DFT results

rhombohedral Bi(0001)/cubic Si(111) stack; r2SCAN+rVV10 with HSE06 band edges (remark: this method failed a lab check: a barrier's change between two metals on one substrate); electron injection barrier: 0.71 eV; hole injection barrier: 0.41 eV
substitutional O on the C site at the TiC(111)/4H-SiC(0001) interface, 3.05×10¹⁴ atoms/cm²; HSE06 (remark: a lone dopant may differ; an idealized interface; the same calculation in r2SCAN failed its lab check on Si and Ge); segregation energy referenced to the 4H-SiC interior (negative favours the interface): -3.46 eV; segregation energy from bulk TiC: 0.68 eV; energy of transferring the impurity from bulk 4H-SiC into bulk TiC: -4.14 eV; electron Schottky barrier height shift, doped minus undoped: -0.11 eV
Ge/Si(001) heterostructure with an interfacial Ge or Si atom replaced by S, 0.84×10¹⁴ atoms/cm²; r²SCAN; E(impurity at interface) − E(impurity in bulk Si): 0.01 eV; E(impurity at interface) − E(impurity in bulk Ge): -0.12 eV
In0.875Al0.125As0.125P0.875/In0.75Al0.25As0.4375P0.5625 heterojunction (substrate: InP(001)); HSE06 with spin–orbit coupling; ΔEc (In0.75Al0.25As0.4375P0.5625 relative to In0.875Al0.125As0.125P0.875): 0.022 eV; ΔEv (In0.875Al0.125As0.125P0.875 relative to In0.75Al0.25As0.4375P0.5625): -0.066 eV; computed energy gap of In0.875Al0.125As0.125P0.875: 1.460 eV; computed energy gap of In0.75Al0.25As0.4375P0.5625: 1.415 eV
PdGe deposited on AlGaSb2(110); r2SCAN with HSE06 band edges (remark: this method failed a lab check: a barrier's change between two contacts on one III–V crystal; this method failed a lab check: a barrier's change between two nitrides or other such compounds on Si or Ge); electron injection barrier: 0.54 eV; hole injection barrier: 0.31 eV
orthorhombic Sr2PdO3(001) on cubic AlAs(111)A; r2SCAN+rVV10; work of separation per unit area: 1.50 J/m²; shortest nearest-neighbor distance across the interface: 1.80 Å; dipole potential step across the interface: -2.23 eV
CaF2-type NiSi2(111) on orthorhombic ThS2(001); r2SCAN+rVV10; shortest nearest-neighbor distance across the interface: 2.23 Å; dipole potential step across the interface: 0.36 eV
cubic AlP(110)/tetragonal MgF2(100) interface; r2SCAN+rVV10 with HSE06 band edges; ΔEv (AlP relative to MgF2): 5.89 eV; ΔEc (AlP relative to MgF2): -1.48 eV
amorphous Al2O3 on GaP(001); r2SCAN with dielectric-dependent hybrid r2SCAN band edges (remark: a learned potential made the glass; this method failed its lab check); hole tunneling barrier: 3.56 eV; IPE threshold: 3.80 eV
Ta2Co deposited on InAlP2(001); r2SCAN with HSE06 band edges (remark: this method failed its lab check); electron injection barrier: 1.11 eV; hole injection barrier: 1.13 eV
tetragonal SrO2(001)/PbFCl-type NdSF(001) interface; r2SCAN+rVV10 with HSE06 band edges (remark: 4f levels left out); ΔEv (SrO2 relative to NdSF): 0.72 eV; ΔEc (SrO2 relative to NdSF): 3.37 eV
N_Si at the Er3Si5(11-21)/Si(001) interface, 1.69×10¹⁴ atoms/cm²; HSE06 (remark: another sort of site lies lower; a lone dopant may differ; an idealized interface; the same calculation in r2SCAN failed its lab check); n-type Schottky barrier height: 0.73 eV; p-type Schottky barrier height: 0.42 eV